crystal, space group, system, theory, remark, result
diamond cubic Si, Fd-3m, "B on Si's site next to interstitial Si, net spin 1 μB at charge 0 and 0 μB at charge -1", r2SCAN, one charge is never the lowest (negative U); such values missed their lab check, emission FWHM at 0 K for hole capture in charge state -1 0.15 eV
monoclinic HfO2, P2_1/c, "Zr(Hf)-O(i), charge -1, spin 1/2, about C1 symmetry, nucleus: Zr with 8 O at 2.06 to 2.38 Å, part of the defect, 2.35 Å from the atom with the most spin", PBEsol on HSE06 geometries, this charge is never the stable one; the isotropic part lacks core polarization, ⁹¹Zr anisotropic hyperfine coupling constant b (A∥ = a + 2b) -0.36 MHz
α-cristobalite SiO2(101) with a single-silanol surface concentration of 4.9 × 10¹⁴ cm⁻², -, "reaction O-Al(NMe2)2* + NH3 → O-Al(NH2)(NMe2)* + HNMe2 (co-reactant's ligand exchange; following O-H* + Al(NMe2)3 → O-Al(NMe2)2* + HNMe2; the grafted Al is bonded to one O and one OH of the surface), cell area 1.63 nm²", r2SCAN+rVV10, "this method missed its lab check on barriers; a higher saddle may lie on the way; the path ends above the lowest product, and the step's own rise may be far lower; the saddle covers only a later part of the step", overall energy barrier including desorption (largest rise from any state to a subsequent one) 1.93 eV
reaction SiOC(CH3)(CHC(CH3)(O))* → acac* + Si* on Co/Si-terminated CoSi2(110), -, acac: acetylacetonate, harmonic transition-state theory on optB88-vdW//rev-vdW-DF2, the same calculation in rev-vdW-DF2 missed its lab check on barriers, "lg(k_fwd/s⁻¹) at 200 °C 9.6; lg(k_fwd/s⁻¹) at 300 °C 10.0; lg(k_fwd/s⁻¹) at 400 °C 10.3; log10 of the site-normalized backward rate constant in s⁻¹ at unit coverages, 300 °C 7.5"